Computed values

| compound | symmetry | case | theory | result |
|---|---|---|---|---|
| ordered CrBr3.5Cl0.5 | Cm | - | DFT-r2SCAN | magnetization M 0.40 μB per atom |
| Mn2Pd3Ag4Au2 | C2/m | no spin | DFT-r2SCAN | lattice constant a 8.771 Å; cell length b 3.873 Å; lattice parameter c 10.40 Å; ρ 12.27 g/cc; mean NN distance 2.719 Å |